DFT results

the gas-phase ligand exchange Sn(CH3)Cl + Al(CH3)3 → Sn(CH3)2 + Al(CH3)2Cl / collision-limit rate theory on PBE0-D3(BJ)//ωB97X-D3(BJ) (remark: not checked against measurements; no saddle was found, and the real rate may be far lower) / log10 of an upper limit on the rate constant (cm³ molecule⁻¹ s⁻¹) at 100 °C in the high-pressure limit -9.5 / log10 of an upper limit on the rate constant (cm³ molecule⁻¹ s⁻¹) at 200 °C in the high-pressure limit -9.5 / log10 of an upper limit on the rate constant (cm³ molecule⁻¹ s⁻¹) at 300 °C in the high-pressure limit -9.5 / log10 of an upper limit on the rate constant (cm³ molecule⁻¹ s⁻¹) at 400 °C in the high-pressure limit -9.5
amorphous 2:1:1 indium-gallium-zinc oxide, O atom (bonded to 2 Ga and 1 Zn; 3.53 Å from the defect) at an O vacancy (charge +2; the missing O was bonded to 3 In and 1 Zn; nearest metals In at 2.2 Å, In at 2.4 Å, In at 2.4 Å, Zn at 2.9 Å and Ga at 3.5 Å) / HSE06 on r2SCAN geometries (remark: such values missed their lab check; a learned potential made the glass; includes a lasting rearrangement of the glass) / ¹⁷O C_Q -5.23 MHz
hexagonal pentatitanium trisilicide (P6$_3$/mcm), Os hopping between interstitial positions / r2SCAN (remark: not checked against measurements; a lower, disordered structure isn't counted) / migration barrier E$_m$ (∥ [001]) 0.11 eV / barrier to long-range 3D migration 2.92 eV / dissolution energy of Os at the rate-limiting saddle point (reference: bulk osmium) 1.92 eV
C-type yttrium(III) oxide, Zn incorporated on the Y sublattice (Zn$_{\mathrm{Y}}$), charge +2, spin 3/2, on the Y site with 6 O at a mean 2.28 Å, about C3 symmetry, nucleus: O with 1 Zn at 1.94 Å and 3 Y at 2.30 to 2.36 Å, 2.91 Å from the atom with the most spin, mean of 3 alike / HSE06 (remark: a lower, rearranged state exists; the ground state is unsure) / site-projected net spin of p character (PAW sphere) 0.044 electrons
amorphous 2:1:2 indium-gallium-zinc oxide, In atom (bonded to 6 O; 3.02 Å from the defect) at interstitial H (charge -1; as H on metal; nearest metals Ga at 1.7 Å, In at 1.8 Å, Zn at 3.0 Å, In at 3.0 Å and Zn at 3.1 Å) / LAK on r2SCAN geometries (remark: such values missed their lab check, which had only other elements; a learned potential made the glass; usually not the lowest form at this charge; includes a lasting rearrangement of the glass) / nuclear quadrupole interaction constant C_Q(¹¹⁵In) -197 MHz
2 × 1 H-covered (001) surface of cubic 3C-SiC, neutral As atom on Si's site, slab model with a 1.52 nm² lateral cell / RPBE//r2SCAN+rVV10 (remark: r2SCAN+rVV10 missed its lab check; a carrier lies partly on the slab's underside) / ΔE(9→top), negative when favorable -0.53 eV / energy of the atom in the third layer between the dimer rows relative to the ninth layer 0.20 eV / third-layer segregation energy under a dimer row, referenced to the ninth layer, negative if favourable 0.31 eV / segregation energy from layer 9 to the outermost layer with the H at that surface site desorbed as ½ H$_2$, negative if favored -2.43 eV
hydroxylated rutile SnO$_2$(110) (OH_t 4.7 nm⁻², OH_br 4.7 nm⁻²), In atom (in CH4InO; bonded to O and C, and to 2 O of the surface) of the adsorbed product of the step O-InMe2* + H2O → O-InMe(OH)* + CH4 (earlier: InMe3 binds at O-H and loses Me as CH4), surface coverage 0.78 nm⁻² / r2SCAN ΔSCF on r2SCAN+rVV10 geometries (remark: not checked against measurements; the product may have lower forms) / In 3d5/2 BE shift (ref. In with 3 C neighbors in InMe3 gas) 0.15 eV / initial-state part of the In 3d5/2 binding-energy shift relative to In bonded to 3 C in gaseous InMe3 1.09 eV / final-state effect on the In 3d5/2 core-level binding-energy shift relative to In bonded to 3 C in gas-phase In(CH3)3 -0.94 eV
cubic niobium(IV) carbide (Fm$\bar{3}$m), Cl at a vacancy trap on the Nb sublattice, Cl at Nb vacancy, 5 Nb and 9 C neighbours, host C displaced off lattice sites, vacancy formation included, Cl from HCl releasing H$_2$, elemental Nb reference / r2SCAN+rVV10 on rescaled r2SCAN geometries (remark: not checked against measurements; the defect's cell may have distorted, which slightly raises its energy) / solution energy without ZPE correction 7.01 eV / E$_{sol}$ incl. r2SCAN ZPE 7.02 eV
a single Sb adatom at a close-packed step of V(110) / RPBE (remark: not checked against measurements; the program warned about an electronic state) / adsorption energy at the step foot, relative to the free atom (negative = bound) -4.562 eV
zircon (ZrSiO$_4$), Y–H defect pair (Y$_{\mathrm{Zr}}$–H$_{\mathrm{i}}$), -1 charge state, S = 1/2, symmetry close to C1 / DD-PBE0 on HSE06 geometries (remark: this charge is never the stable one) / total spin population on the H atoms 0.02 electrons / total spin population on the O atoms 0.21 electrons / total spin population on the Si atoms 0.02 electrons / total spin population on the Y atoms 0.00 electrons / total spin population on the Zr atoms 0.75 electrons
baddeleyite (zirconium oxide), Ni interstitial (Ni$_{\mathrm{i}}$), charge state +2, free-carrier scattering neglected, defect concentration 1 × 10²⁰ cm⁻³, directionally averaged / HSE06 (partly with r2SCAN force constants) + T-matrix and Boltzmann transport (remark: the same calculation in r2SCAN missed its lab check on dopants that give free carriers; the defect's scattering is probably a little low; the host's anharmonic force constants fit less well than usual) / phonon thermal conductivity at 200 K 14.1 W/(m·K) / phonon thermal conductivity at 400 K 7.24 W/(m·K) / phonon thermal conductivity at 600 K 5.13 W/(m·K)
surface-hydroxylated m-HfO$_2$($\bar{1}$11) (2.3 OH_t and 2.3 OH_br per nm²), N atom (in C6H17HfN3; bonded to 2 C and Hf) of the adsorbed product of the step O-Hf(NMe2)3* + O → O-Hf(NMe2)2(NMeCH2)* + OH (earlier: Hf(NMe2)4 binds at O-H and loses NMe2 as HNMe2), surface coverage 0.76 nm⁻² / r2SCAN on r2SCAN+rVV10 geometries (remark: the product may have lower forms) / N Bader charge (ground state) -1.30 e / final-state Bader charge of N, including the core-hole charge -1.20 e / change in adsorbate Bader electron population from the ground state to the core-hole state (overestimates electron transfer) 0.20
RuCl4 + HCl → RuHCl5 (gas phase, oxidative addition) / ωB97X-D3(BJ) (remark: a ground state's spin is unsure) / Ru Hirshfeld charge (first reactant) 0.51 e
low-cristobalite SiO$_2$ (101) facet terminated by single silanols at 4.9/nm², O atom (in C3H9O5Si; bonded to O and C) of the adsorbed product of the step O-SiMe(OMe)2* + O3 → O-Si(OMe)2(OOOMe)* (earlier: SiMe(OMe)3 binds at O-H and loses OMe as MeOH), surface coverage 0.61 nm⁻² / r2SCAN+rVV10 (remark: the product may have lower forms) / d(O–O) 1.38 Å / bond length d(O-C) 1.43 Å / vertical distance above the highest heavy atom of the adsorbate-free surface 2.5 Å
amorphous InZnO_x (In/Zn = 2/1), In atom (bonded to 6 O; 3.93 Å from the defect) at an O vacancy (charge +2; the missing O was bonded to 4 In; nearest metals In at 2.4 Å, In at 2.4 Å, In at 2.7 Å, In at 2.9 Å and Zn at 3.6 Å) / LAK on r2SCAN geometries (remark: such values missed their lab check, which had only other elements; a learned potential made the glass) / nuclear quadrupole interaction constant C_Q(¹¹⁵In) -349 MHz
alpha-aluminium oxide, Au interstitial (Au$_{\mathrm{i}}$), charge 0, spin 1/2, about C1 symmetry, nucleus: Al with 5 O at 1.77 to 2.10 Å, 2.41 Å from the atom with the most spin / r2SCAN on HSE06 geometries (remark: this charge is never the stable one) / ²⁷Al quadrupolar coupling constant -6.75 MHz / spin density integrated over the atom's Voronoi cell 0.044 electrons
Ti-O bond scission by aqueous HF$_2$⁻ in TiF$_3$-OSi(OH)$_3$ (a model cluster for Ti silicate), 3 additional explicit water molecules, 1 M etchant, pathway in which the metal first binds the incoming group / ωB97M-V/SMD//B3LYP-D4 (remark: this method missed its lab check; includes the metal's uptake of water; the metal may hold too few waters; forms with a further bridge, which can be much lower, were left out) / ΔG(separated reactants → reactant complex) at 25 °C -57.9 kJ mol⁻¹ / first transition-state free energy with respect to infinitely separated reactants (titanium–fluorine bond formation and hydrogen transfer, 25 °C) -22.0 kJ mol⁻¹ / free energy of intermediate 1 (bond not yet cleaved, new ligand other than water bound to the metal) at 25 °C with respect to the separated reactants -75.8 kJ mol⁻¹ / ΔG of TS2 vs. separated reactants (Ti–F formation, 25 °C) -43.0 kJ mol⁻¹ / Gibbs free energy change at 25 °C from the separated reactants to the second intermediate, with the bond intact and a new non-water ligand on the metal center -70.6 kJ mol⁻¹ / ΔG of INT3 vs. separated reactants (bond intact, new ligand other than H2O on the metal, 25 °C) -91.2 kJ mol⁻¹
hydrolysis of the Al–P bond in the AlP cluster model AlCl2(H2O)-PH2 by H2O in aqueous solution, 3 further explicit waters, in pure water, hydrolysis / ωB97M-V/SMD//B3LYP-D4 (remark: this method missed its lab check; the change with temperature is unreliable; the metal has fewer neighbors than in many solids, so may react far more easily than its film; the metal may hold too few waters; ωB97M-V's barriers on metals are below measured ones) / Gibbs free energy of activation ΔG‡ at 80 °C for the greatest climb from the reactants or any previously reached minimum 40.7 kJ mol⁻¹ / base-10 logarithm of the per-bond Eyring rate (s⁻¹) in neat water at 80 °C 6.9 / Gibbs free energy of activation ΔG‡ at 160 °C for the greatest climb from the reactants or any previously reached minimum 54.7 kJ mol⁻¹ / base-10 logarithm of the per-bond Eyring rate (s⁻¹) in neat water at 160 °C 6.4
rutile TiO2 (P42/mnm), Pd on Ti's site, charge +1, spin 1/2, about C1 symmetry, nucleus: Ti with 6 O at 1.80 to 2.16 Å, 2.16 Å from the atom with the most spin / DD-PBE0 on HSE06 geometries (remark: hardly checked against measurements for such a metal; a lower, rearranged state exists) / ⁴⁷Ti isotropic hyperfine coupling constant 2.21 MHz / A$_{dip}$(⁴⁷Ti) (A∥ = A$_{iso}$ + 2A_dip) -0.15 MHz
In on P's site near the interface of Al2O3 on In-terminated InP(001), 4.7 Å into the InP from interface 2, the lower cation-terminated (001) face of InP against Al2O3, at a site bonded to 4 In / HSE06 (remark: one site in one model; this method missed its lab check) / effective U for charge state +1 -0.06 eV / effective U for charge state 0 0.47 eV / effective U for charge state -1 0.43 eV
amorphous 2:3:1 indium-gallium-zinc oxide, In atom (with a share of the trapped electrons; neighbours O at 2.16, 2.16, 2.26 and 2.54 Å; nearest metal Ga at 2.67 Å; 1.78 Å from the defect) at an O vacancy holding one H (charge -1; as H on metal; the missing O was bonded to 1 In and 2 Ga; nearest metals In at 1.8 Å, Ga at 1.8 Å, Ga at 2.4 Å, Zn at 2.8 Å and In at 2.9 Å) / r2SCAN (remark: a learned potential made the glass; metals trap two of the electrons, and in HSE06 such forms are almost never as stable as charge +1) / number of s electrons gained within the atom's sphere on introducing the defect 0.15
cubic elemental silicon (Fd$\bar{3}$m), Bi_Si at the 60° perfect dislocation, Burgers vector 1/2⟨110⟩, line along ⟨110⟩, glide plane (111), core structure: glide set, with a 5/7 ring and its core atoms paired along the line, one defect per 15.4 Å of line / r2SCAN / nearest-neighbour distance of Bi in the bulk, charge state +1 2.62 Å / Löwdin partial charge of Bi in the bulk for the +1 charge state 0.31 e
a shorted capacitor of tetragonal (P4mm) PbZr0.5Ti0.5O3 (001) between Ni-ended NiAl(001) electrodes, 17 cation planes thick, ending in PbO, ordered alloy, CsCl-type NiAl strained to fit the film, abrupt single-domain model / RPBE on r2SCAN+rVV10 geometries (remark: not checked against measurements) / through-thickness electric field in the film (positive along P, negative against it) -2.1 MV/cm
bare Mo(110) surface, band of the Si-Cl stretch of Cl bonded to Si (mixed with the Mo-Si stretch of Si bonded to three Cl and Mo; one mode per cell) at the reacting site after the step SiCl4 → SiCl3* + Cl*, computational cell 1.1 nm² in area / r2SCAN+rVV10 (remark: not checked against measurements; the product may have lower forms) / IR intensity per cell with the field normal to the surface 82 km/mol